r2SCAN gives Zn4H2SCl4 (Cmc21) a shear modulus μ of 11 GPa and a Young's modulus E of 29 GPa.